Q: What does DFT-PBEsol give for γ-lithium phosphate (biaxial ε_∥ = +2%, (010) plane)?
A: The energy relative to the unstrained cell is 2.760 meV/atom and the mean in-plane stress, positive in tension is 2.250 GPa.

Task: estimate the r2SCAN+D3(BJ) result for monoclinic Zr2Sn3Se10 (space group C2/m) (under uniaxial strain of +1.6% in the [010] direction).
Answer: energy relative to the unstrained cell 2.094 meV/atom and uniaxial stress, positive in tension 1.608 GPa